Calculated properties

| compound | space group | theory | ωp [eV] | rms electron group velocity at EF [×10⁵ m/s] | ρ0 × λ [×10⁻¹⁶ Ω m²] | plasma frequency along the direction where it is lowest [eV] | maximum plasma frequency [eV] | product of resistivity and electron mean free path along the most favourable axis [×10⁻¹⁶ Ω m²] |
|---|---|---|---|---|---|---|---|---|
| FePt2 | P-62m | DFT-r2SCAN | 5.52 | 5.53 | 10.2 | 4.18 | 7.50 | 5.14 |
| Mg3RhAl3Ge2 | P-62m | DFT-r2SCAN | 5.31 | 6.82 | 12.7 | 5.11 | 5.68 | 11.8 |